Simulation summary

Q: What does hybrid DFT (HSE06) give for triclinic Na6Si2O7 (P1)?
A: The calculated minimum vertical gap between the valence and conduction bands is 5.04 eV.

Task: estimate the DFT (r2SCAN) result for Cs2CuO2 (Ibam) (remark: the magnetic order is undecided).
Answer: magnetization M 0.20 μ_B/atom